First-principles data

r²SCAN run on cubic Ir7Mn4Si6 (space group No. 229) finished: heat of formation = -0.59 eV/atom
RPBE run on tetragonal AlZn2Zr (space group No. 123), (001) facet finished: ΔE_Cl (RPBE) = -1.73 eV, RPBE-calculated adsorption energy E_ads for OH = -1.25 eV, RPBE adsorption energy difference ΔE_Cl − ΔE_OH = -0.48 eV
r²SCAN run on Zr2Cu2GeSi (space group I4mm) finished: mean energy for a set of vacant lattice sites = 2.41 eV
r2SCAN+rVV10 run on CsRbSc2O4 (space group P-6m2), (0001) surface finished: IP = 2.01 eV